Within HLE17, a neutral Sr antisite on the Mg site (next to 8 Mg, 2 Sr and 2 Zn) in SrMg₄Zn in Pmma (24-atom cell) is found to have a DOS within ~0.4 eV of EF of 0.507 states/eV per atom.

A neutral Y antisite on the Ba site (site 2 of 2) in Ba₂LaYSe₄ in P2/m (32-atom cell) was studied in DFT-PBEsol, where its DOS within ~0.4 eV of EF equals 0.421 states/eV per atom.

Within vdW-DF2, As substituting for Al (site 2 of 3) in WAl5 in P6322 (1 in 40) is found to have a DOS within ~0.4 eV of EF of 0.225 states/eV per atom.

Within HSE12s, Ca2Pd3Au in R-3m is found to have a DOS within ~0.4 eV of EF of 0.295 states/eV per atom.

A Hg atom occupying a Zn lattice site (site 4 of 4) in Ir₃Zn₇ in P-1 (1 in 21) was studied in vdW-DF-cx, where its DOS within ~0.4 eV of EF equals 0.305 states/eV per atom.

A neutral Ga antisite on the Pd site in Sr₂PdGa₃ in P-6m2 (24-atom cell) was studied in DFT-PBEsol, where its DOS within ~0.4 eV of EF equals 0.573 states/eV per atom.

Within DFT-r2SCAN, a neutral Ni antisite on the Y site in Y₃IrNi₂Al₃ in P31m (27-atom cell) is found to have a DOS within ~0.4 eV of EF of 0.616 states/eV per atom.

Within DFT-HSE06, a neutral Co antisite on the Ti site in G-phase Ti₆Co₇Al₁₆ (29-atom cell) is found to have a DOS within ~0.4 eV of EF of 0.330 states/eV per atom.